Calculated properties

adlayer of C2H4 on Si-terminated IrSi(011) (axes b < a < c), slab cell with a surface area of 1.57 nm² by rev-vdW-DF2 (remark: not checked against measurements; a forced packing, past saturation; lies above a mixture of thinner and denser layers in rev-vdW-DF2) -> average E_ads at 5.7 adsorbates/nm², negative for exothermic adsorption -1.03 eV
AlMe3 adsorbed on bare hexagonal La2O3(0001), coverage 0.83 per nm², intact by ωB97M-V//r2SCAN+rVV10 (remark: not checked against measurements) -> adsorption energy relative to half a TMA dimer in the gas phase -2.08 eV